DFT results

compound  functional  remark  ledge diffusion barrier, hopping at the foot of the step [eV]  Ea for step descent by hopping (initial state at the upper step edge) [eV]  step-down diffusion barrier via atomic exchange, relative to the upper-edge site [eV]
a single Mo adatom at an A step (with a square microfacet) of fcc Co(111)  r2SCAN+rVV10  this method missed its lab check on barriers; the adatom is metastable, as it's lower once it enters or rearranges the surface; functionals disagree on its spin  0.235  0.628  0.211